amorphous InGaZnO4 of low density (4.75 g/cm³), O atom (bonded to 2 Ga and 1 Zn; 3.45 Å from the defect) at interstitial H (charge +1; as a hydroxyl; nearest metals Ga at 2.5 Å, Ga at 2.5 Å, Zn at 2.6 Å, In at 2.9 Å and In at 3.2 Å) by HSE06 on r2SCAN geometries (remark: such values missed their lab check; a learned potential made the glass; the structure isn't a minimum in HSE06) → quadrupole coupling C_Q of ¹⁷O 5.15 MHz